| Crystal | Case | Functional | Remark | Result |
|---|---|---|---|---|
| thermal ALD of nickel films on the Ni(111) substrate by sequential exposures to [Ni(acac)2] and O3 | doses: 10 Pa for 2 s then 100 Pa for 10 s, with 5 s purges, acac: acetylacetonate | a mean-field microkinetic model on r2SCAN+rVV10//rev-vdW-DF2 (worse than guessing on published processes) | this model missed its lab check; the growth of metal is probably false, as such processes give oxides; the model has no sink for the precursor's carbon, so any that stays limits growth; saturation is unsure, as dense layers rebuild the surface; self-limited growth | net GPC (Ni, 200 °C) 1.5 atoms/nm²; net GPC (Ni, 300 °C) 1.6 atoms/nm²; net GPC (Ni, 400 °C) 2.3 atoms/nm² |
| thermal ALD of NiSi on Ni/Si-terminated NiSi(111) from Ni(dmap)2, then SiHCl3, then H2 | doses: 10 Pa for 2 s then 100 Pa for 10 s then 100 Pa for 10 s, with 5 s purges, dmap: 1-dimethylamino-2-propoxide | a mean-field microkinetic model on optB88-vdW//rev-vdW-DF2 (worse than guessing on published processes) | this model missed its lab check; the precursor already loosens a ligand as it lands; the model has no sink for the precursor's carbon, so any that stays limits growth; saturation is unsure, as dense layers rebuild the surface; no growth of NiSi, with solid SiO2 favoured; that may be false, as this functional puts deposition too far uphill; not yet steady | net GPC (Ni, 300 °C) 0.013 atoms/nm²; net GPC (Si, 300 °C) 0.00 atoms/nm² |